Simulation summary

YInAl6O12 in P1 / r²SCAN / energy of formation -3.09 eV per atom